r²SCAN run on PtCu2Al2 (11-20) surface in #156, 4.1 Å thick film finished: surface energy = 1.45 J/m2
PBEsol run on Ba2N in #166 finished: lattice parameter a = 3.950 Å, c lattice constant = 22.49 Å, crystallographic density D_x = 4.732 g/cm^3, mean NN distance = 2.723 Å, separation of the closest pair of atoms = 2.723 Å [observed: a = 4.029, c = 22.425 Å (293 K)]
vdW-DF run on Co2B in #140 finished: magnetization M = 0.63 μ_B/atom [observed: saturation moment per atom = 0.507 μB (printed per 3d atom)]
vdW-DF3-opt1 run on RbK2I3 (010) surface in #71, 10.7 Å thick film finished: surface energy = 0.16 J/m2